DFT results

non-crystalline In–Ga–Zn oxide with [In]:[Ga]:[Zn] = 3:2:1, In atom (bonded to 6 O; 3.58 Å from the defect) at an O vacancy (charge +2; the missing O was bonded to 1 In, 2 Ga and 1 Zn; nearest metals Zn at 2.4 Å, Ga at 2.5 Å, In at 2.8 Å, Ga at 2.9 Å and Ga at 3.5 Å) by HSE06 on r2SCAN geometries (remark: such values missed their lab check, which had only other elements; a learned potential made the glass) → ¹¹⁵In NQCC (C_Q) 212 MHz
In-Zn-O in the amorphous phase (In:Zn at. ratio 1:5), In atom (bonded to 4 O; to 5 O without the defect; 2.63 Å from the defect) at an O vacancy (charge 0; the missing O was bonded to 1 In and 3 Zn; nearest metals Zn at 1.3 Å, Zn at 1.5 Å, Zn at 2.1 Å, In at 2.6 Å and In at 3.4 Å) by r2SCAN meta-GGA (remark: such values missed their lab check, which had only other elements; a learned potential made the glass; includes a lasting rearrangement of the glass; the sign means little, as η is near 1) → ¹¹⁵In NQCC (C_Q) -250 MHz, EFG asymmetry parameter η 0.94
amorphous In-Ga oxide (In:Ga = 1:2), In atom (bonded to 5 O at 2.10 to 2.22 Å), defect-free, quenched sample 5 by r2SCAN with semicore states (remark: such values missed their lab check, which had only other elements; a learned potential made the glass) → ¹¹⁵In NQCC (C_Q) 205 MHz
In-Ga-O in the amorphous phase (In:Ga at. ratio 2:1), In atom (bonded to 6 O at 2.09 to 2.53 Å), defect-free, melt-quenched sample 6 by r2SCAN with semicore states (remark: such values missed their lab check, which had only other elements; a learned potential made the glass) → ¹¹⁵In NQCC (C_Q) -233 MHz
non-crystalline In–Ga–Zn oxide with [In]:[Ga]:[Zn] = 2:1:1, In atom (bonded to 6 O; 3.79 Å from the defect) at an O vacancy holding one H (charge -1; as H on metal; the missing O was bonded to 1 In, 1 Ga and 1 Zn; nearest metals Ga at 1.5 Å, In at 1.9 Å, Zn at 2.4 Å, Ga at 3.4 Å and Ga at 3.6 Å) by HSE06 on r2SCAN geometries (remark: such values missed their lab check, which had only other elements; a learned potential made the glass; it may ionize in a larger cell; metals trap two of the electrons, and in HSE06 such forms are almost never as stable as charge +1) → ¹¹⁵In NQCC (C_Q) 120 MHz
non-crystalline In–Ga–Zn oxide with [In]:[Ga]:[Zn] = 3:1:1, In atom (bonded to 6 O; 3.21 Å from the defect) at interstitial H (charge -1; as a hydroxyl; nearest metals Zn at 2.3 Å, In at 2.4 Å, In at 2.5 Å, In at 3.0 Å and In at 3.2 Å) by LAK on r2SCAN geometries (remark: such values missed their lab check, which had only other elements; a learned potential made the glass; it may ionize in a larger cell; metals trap two of the electrons, and in HSE06 such forms are almost never as stable as charge +1) → ¹¹⁵In NQCC (C_Q) 259 MHz
a-InGaZnO4 at a low density of 4.75 g/cm³, In atom (bonded to 5 O; to 6 O without the defect; 1.98 Å from the defect) at an O vacancy (charge +2; the missing O was bonded to 3 In and 1 Ga; nearest metals In at 2.0 Å, In at 2.2 Å, Ga at 2.4 Å, In at 2.8 Å and Zn at 3.6 Å) by LAK on r2SCAN geometries (remark: such values missed their lab check, which had only other elements; a learned potential made the glass; includes a lasting rearrangement of the glass) → ¹¹⁵In NQCC (C_Q) 368 MHz
non-crystalline In–Ga–Zn oxide with [In]:[Ga]:[Zn] = 10:1:1, In atom (bonded to 5 O; 3.84 Å from the defect) at an O vacancy (charge 0; the missing O was bonded to 2 In, 1 Ga and 1 Zn; nearest metals In at 1.4 Å, Ga at 1.7 Å, In at 2.5 Å, Zn at 2.6 Å and In at 3.5 Å) by HSE06 on r2SCAN geometries (remark: such values missed their lab check, which had only other elements; a learned potential made the glass) → ¹¹⁵In NQCC (C_Q) 166 MHz
In-Ga-O in the amorphous phase (In:Ga at. ratio 1:5), In atom (neighbours O at 2.15, 2.16, 2.16 and 2.23 Å; H at 1.68 Å; nearest metal Ga at 2.87 Å; 1.68 Å from the defect) at an O vacancy holding one H (charge -1; as H on metal; the missing O was bonded to 1 In and 2 Ga; nearest metals Ga at 1.4 Å, Ga at 1.6 Å, In at 2.4 Å, Ga at 2.9 Å and Ga at 3.4 Å) by LAK on r2SCAN geometries (remark: such values missed their lab check, which had only other elements; a learned potential made the glass; metals trap two of the electrons, and in HSE06 such forms are almost never as stable as charge +1) → ¹¹⁵In NQCC (C_Q) -379 MHz, EFG asymmetry parameter η 0.28
In-Zn-O in the amorphous phase (In:Zn at. ratio 2:1), In atom (bonded to 4 O at 2.07 to 2.14 Å), defect-free, melt-quenched sample 6 by r2SCAN with semicore states (remark: such values missed their lab check, which had only other elements; a learned potential made the glass) → ¹¹⁵In NQCC (C_Q) 199 MHz
In-Zn-O in the amorphous phase (In:Zn at. ratio 1:1), In atom (bonded to 5 O; 3.33 Å from the defect) at an O vacancy holding two H (charge 0; as two H on metals; the missing O was bonded to 3 In; nearest metals In at 1.9 Å, In at 2.3 Å, In at 2.4 Å, Zn at 3.2 Å and Zn at 3.3 Å) by HSE06 on r2SCAN geometries (remark: such values missed their lab check, which had only other elements; a learned potential made the glass; includes a lasting rearrangement of the glass) → ¹¹⁵In NQCC (C_Q) 164 MHz
In-Zn-O in the amorphous phase (In:Zn at. ratio 5:1), In atom (bonded to 6 O; 3.73 Å from the defect) at an O vacancy (charge +2; the missing O was bonded to 1 In and 2 Zn; nearest metals In at 2.2 Å, Zn at 2.3 Å, Zn at 2.5 Å, In at 3.2 Å and In at 3.7 Å) by r2SCAN meta-GGA (remark: such values missed their lab check, which had only other elements; a learned potential made the glass) → ¹¹⁵In NQCC (C_Q) -243 MHz, EFG asymmetry parameter η 0.55
In-Ga-O in the amorphous phase (In:Ga at. ratio 3:1), In atom (bonded to 6 O; 3.98 Å from the defect) at interstitial H (charge -1; as H on metal; nearest metals In at 1.8 Å, In at 2.1 Å, In at 2.8 Å, In at 2.9 Å and In at 3.5 Å) by LAK on r2SCAN geometries (remark: such values missed their lab check, which had only other elements; a learned potential made the glass; usually not the lowest form at this charge) → ¹¹⁵In NQCC (C_Q) 182 MHz
non-crystalline In–Ga–Zn oxide with [In]:[Ga]:[Zn] = 4:1:1, In atom (bonded to 6 O; 2.56 Å from the defect) at interstitial H (charge -1; as a hydroxyl; nearest metals In at 2.6 Å, In at 2.7 Å, In at 2.8 Å, Zn at 3.2 Å and In at 3.2 Å) by LAK on r2SCAN geometries (remark: such values missed their lab check, which had only other elements; a learned potential made the glass; it may ionize in a larger cell; metals trap two of the electrons, and in HSE06 such forms are almost never as stable as charge +1) → ¹¹⁵In NQCC (C_Q) -153 MHz
amorphous In-Ga-Zn oxide (In:Ga:Zn = 1:1:4), In atom (bonded to 6 O; 3.64 Å from the defect) at an O vacancy (charge +2; the missing O was bonded to 1 Ga and 3 Zn; nearest metals Ga at 1.8 Å, Zn at 2.0 Å, Zn at 2.3 Å, Zn at 2.5 Å and Ga at 2.9 Å) by r2SCAN meta-GGA (remark: such values missed their lab check, which had only other elements; a learned potential made the glass) → ¹¹⁵In NQCC (C_Q) -230 MHz, EFG asymmetry parameter η 0.73
In-Zn-O in the amorphous phase (In:Zn at. ratio 1:2), In atom (bonded to 5 O at 2.11 to 2.25 Å), defect-free, melt-quenched sample 3 by LAK on r2SCAN geometries (remark: such values missed their lab check, which had only other elements; a learned potential made the glass) → ¹¹⁵In NQCC (C_Q) -160 MHz
non-crystalline In–Ga–Zn oxide with [In]:[Ga]:[Zn] = 5:1:3, In atom (bonded to 6 O; to 5 O without the defect; 3.09 Å from the defect) at interstitial H (charge -1; as a hydroxyl; nearest metals Zn at 2.3 Å, In at 2.6 Å, Ga at 2.8 Å, In at 2.9 Å and Zn at 3.0 Å) by LAK on r2SCAN geometries (remark: such values missed their lab check, which had only other elements; a learned potential made the glass; it may ionize in a larger cell; metals trap two of the electrons, and in HSE06 such forms are almost never as stable as charge +1) → ¹¹⁵In NQCC (C_Q) -169 MHz
non-crystalline In–Ga–Zn oxide with [In]:[Ga]:[Zn] = 1:3:6, In atom (bonded to 6 O at 2.08 to 2.41 Å), defect-free, melt-quenched sample 6 by LAK on r2SCAN geometries (remark: such values missed their lab check, which had only other elements; a learned potential made the glass) → ¹¹⁵In NQCC (C_Q) -124 MHz
non-crystalline In–Ga–Zn oxide with [In]:[Ga]:[Zn] = 1:2:1, In atom (bonded to 5 O; to 6 O without the defect; 2.11 Å from the defect) at an O vacancy (charge 0; the missing O was bonded to 2 In, 1 Ga and 1 Zn; nearest metals Zn at 1.7 Å, In at 2.1 Å, In at 2.1 Å, Ga at 2.5 Å and In at 3.3 Å) by HSE06 on r2SCAN geometries (remark: such values missed their lab check, which had only other elements; a learned potential made the glass) → ¹¹⁵In NQCC (C_Q) 212 MHz
non-crystalline In–Ga–Zn oxide with [In]:[Ga]:[Zn] = 2:3:1, In atom (bonded to 5 O at 2.03 to 2.24 Å), defect-free, melt-quenched sample 4 by LAK on r2SCAN geometries (remark: such values missed their lab check, which had only other elements; a learned potential made the glass; the sign means little, as η is near 1) → ¹¹⁵In NQCC (C_Q) -308 MHz
amorphous In-Ga-Zn oxide (In:Ga:Zn = 2:1:3), In atom (bonded to 5 O; to 4 O without the defect; 2.52 Å from the defect) at interstitial H (charge -1; as a hydroxyl; nearest metals In at 2.5 Å, In at 2.5 Å, Zn at 2.9 Å, In at 2.9 Å and Zn at 3.0 Å) by LAK on r2SCAN geometries (remark: such values missed their lab check, which had only other elements; a learned potential made the glass; metals trap two of the electrons, and in HSE06 such forms are almost never as stable as charge +1; includes a lasting rearrangement of the glass) → ¹¹⁵In NQCC (C_Q) -138 MHz
In-Zn-O in the amorphous phase (In:Zn at. ratio 1:3), In atom (bonded to 6 O at 2.10 to 2.30 Å), defect-free, melt-quenched sample 5 by LAK on r2SCAN geometries (remark: such values missed their lab check, which had only other elements; a learned potential made the glass) → ¹¹⁵In NQCC (C_Q) 151 MHz
non-crystalline In–Ga–Zn oxide with [In]:[Ga]:[Zn] = 3:1:2, In atom (bonded to 6 O; 3.78 Å from the defect) at an O vacancy holding one H (charge +1; as H on metal; the missing O was bonded to 1 In and 2 Zn; nearest metals Zn at 1.9 Å, Zn at 2.0 Å, In at 2.1 Å, In at 3.3 Å and Ga at 3.4 Å) by r2SCAN meta-GGA (remark: such values missed their lab check, which had only other elements; a learned potential made the glass) → ¹¹⁵In NQCC (C_Q) -256 MHz, EFG asymmetry parameter η 0.38
amorphous In-Ga-Zn oxide (In:Ga:Zn = 2:1:2), In atom (bonded to 5 O; to 4 O without the defect; 3.63 Å from the defect) at an O vacancy (charge +2; the missing O was bonded to 2 In and 1 Zn; nearest metals In at 2.2 Å, In at 2.3 Å, Zn at 2.5 Å, Zn at 2.9 Å and Ga at 3.5 Å) by r2SCAN meta-GGA (remark: such values missed their lab check, which had only other elements; a learned potential made the glass) → ¹¹⁵In NQCC (C_Q) 239 MHz, EFG asymmetry parameter η 0.79